Simulation summary

Formula, Space group, Theory, Enthalpy of formation [eV atom⁻¹]
trigonal CsPt3In5Ga, P-3m1, r2SCAN+rVV10, -0.49
KFe12As6, P-31m, r2SCAN meta-GGA, -0.12
Sn2Si5O12, I-42m, r2SCAN meta-GGA, -2.55
tetragonal FeCo3Pt2, P4/mmm, r2SCAN meta-GGA, -0.14